DFT results

formula & functional & remark & VBO (film − the substrate) [eV] & CBO (film − the substrate) [eV] \\
\hline
VFeSb(100) on a FeAs$_{2}$(101) substrate & r²SCAN+rVV10 with HSE06 band edges & - & -0.25 & -0.13 \\
trigonal La$_{2}$O$_{3}$(0001) on a MgV$_{2}$O$_{6}$(001) substrate & r²SCAN+rVV10 with HSE06 band edges & - & 0.50 & 1.79 \\
KHoS$_{2}$(10-14) on a CdZnTe$_{2}$(112) [zincblende (110)] substrate & r²SCAN+rVV10 with HSE06 band edges & 4f levels left out & -1.19 & 0.46 \\
Ag$_{3}$PS$_{4}$(010) on a PbTi$_{3}$O$_{7}$(001) substrate & r²SCAN+rVV10 with HSE06 band edges & - & 0.78 & -0.21 \\